Computed values

Al2SbAs [I-42d] | an optimally tuned hybrid (PBE-based, with a spin-orbit correction) | calculated E_g^dir − E_g (optimally tuned hybrid): 0.00 eV
Ag2Ga2Te3S [C2] | an optimally tuned hybrid (PBE-based, with a spin-orbit correction) | calculated E_g^dir − E_g (optimally tuned hybrid): 0.00 eV
Bi2SiO5 [Cmc21] | an optimally tuned hybrid (PBE-based, with a spin-orbit correction) | calculated E_g^dir − E_g (optimally tuned hybrid): 0.09 eV
Cu2BeGeSe4 [I-4] | an optimally tuned hybrid (PBE-based, with a spin-orbit correction) | calculated E_g^dir − E_g (optimally tuned hybrid): 0.09 eV
Zr3GeO8 [I-42m] | an optimally tuned hybrid (PBE-based, with a spin-orbit correction) | calculated E_g^dir − E_g (optimally tuned hybrid): 0.18 eV
Cd2PtO4 [Pbam] | an optimally tuned hybrid (PBE-based, with a spin-orbit correction) | calculated E_g^dir − E_g (optimally tuned hybrid): 0.10 eV
P2Cl4 (tetrachlorodiphosphine) [P2_1/c] | an optimally tuned hybrid (PBE-based) | calculated E_g^dir − E_g (optimally tuned hybrid): 0.00 eV | short-range HFX fraction α_SR (tuned): 42.3 % | Wannier spread Ω of the orbital used for tuning: 7.18 Å²